Calculated properties

Within DD-PBE0 on HSE06 geometries, Mg_Sn in rutile tin(IV) oxide (charge 0, spin 1, about C2v symmetry, nucleus: Sn with 6 O at 2.03 to 2.08 Å, 3.58 Å from the atom with the most spin, mean of 4 alike) is found to have a site spin magnetisation (Voronoi-cell integration) of 0.000 electrons. Within PBEsol on HSE06 geometries, the V_C–V_C complex in 4H-carborundum (4H polytype, charge +1, spin 1/2, on the hexagonal site of C and the quasi-cubic site of C, about Cs symmetry, nucleus: Si with 4 C at 1.88 to 1.90 Å, 3.05 Å from the atom with the most spin, mean of 2 alike) is found to have a site spin magnetisation (Voronoi-cell integration) of 0.016 electrons.